Simulation summary

## ilmenite NiTiO3 in R-3
DD-r2SCANH results
remark: not the ground state
calculated largest eigenvalue gap in the neighborhood of the Fermi level: 3.619 eV
calculated ε(lowest unoccupied) − ε(highest occupied): 3.619 eV
highest spin magnetic moment among all atomic sites: 1.720 μ_B
measured: ordered moment = 2.2 μB (trigonal, for Ni, 4.2 K)

## Pu2Pd2In(100) surface in P4/mbm, 11.1 Å film
HSE results
remark: not the ground state
calculated bandgap energy: 0.00 eV

## SnSb3(0001) surface in R-3m, 11.0 Å film
GGA-PBEsol results
vacuum work function: 4.54 eV

## La2Zn4InGa3 in P-4m2, neutral Zn vacancy (site 1 of 3), 30-atom cell, from the pure elements
r²SCAN results
formation energy: 1.48 eV

## HfNb2Ir9 in P-3m1
DFT-LDA results
calculated bandgap energy: 0.00 eV

## YGa3Al2 in P-3m1, neutral Y vacancy, 36-atom cell, from the pure elements
r²SCAN results
remark: doubtful
formation energy: 3.71 eV

## HfRhPtIn, (100) film, about 8 Å thick, with Ga for the outermost In
r²SCAN results
average DOS within approximately ±0.2 eV of the Fermi level: 0.500 states/eV per atom

## NbV2Ga2(001) surface in C2/m, 9.7 Å film
HSE03 results
remark: doubtful: it includes the strain energy of another functional's geometry
E_surf: 1.64 J m⁻²

## EuHg3(0001) surface in P63/mmc, 5.0 Å film
GGA-PBEsol results
remark: not the ground state; doubtful
net magnetic moment μ: 1.84 μB per atom

## Mg7Zn2Al2(100) surface in C2/m, 10.6 Å film
HSE results
calculated bandgap energy: 0.00 eV

## CdZn4S2Se3(100) surface in Imm2, 3.9 Å film
HSE results
EA: 3.13 eV

## La2FeGe4 in Amm2, neutral Ge vacancy (site 4 of 4), 35-atom cell, from the pure elements
GAM results
remark: doubtful: it includes the strain energy of another functional's geometry
formation energy: 1.33 eV

## In8P5Sb3 in Pm, As dopant on a Sb site (site 1 of 3), 1 in 6
MACE-MPA-0+D3(BJ) (machine-learned potential) results
substitution energy: -0.51 eV

## Hf2Ti3Ge4 in P21/c, (010) surface, 13.7 Å film
r²SCAN results
average DOS within approximately ±0.2 eV of the Fermi level: 0.678 states/eV per atom

## Na4Cd4AsP3 in P-43m
mTASK results
average electron effective mass: 0.10 m_e

## BaCu2Sb2 in P4/nmm, (100) surface, 6.9 Å film
r2SCAN+SOC results
average DOS within approximately ±0.2 eV of the Fermi level: 0.429 states/eV per atom